Calculated properties

When a Ga dangling bond (backed by two As and one O) with Si in place of the Ga near the interface of Al2O3 on Ga-terminated GaAs(001) (0.7 Å into the GaAs from interface 1, the upper cation-terminated (001) face of GaAs against Al2O3) is calculated with DFT-HSE06 (remark: one site in one model; this method missed its lab check), the isotropic Si-29 hyperfine coupling constant of the atom with the largest spin density, charge state -1 is -75.2 MHz.
When V_Si near the SiO2/Si0.75Ge0.25(001) interface (Si0.75Ge0.25 strain-relaxed) (3.8 Å into the Si0.75Ge0.25 from interface 1, at a site bonded to 1 Ge + 3 Si) is calculated with DFT-HSE06 (remark: one site in one model; the defect moves or rebonds away from this site; this method missed its lab check), the isotropic Si-29 hyperfine coupling constant of the atom with the largest spin density, charge state -1 is -564.7 MHz.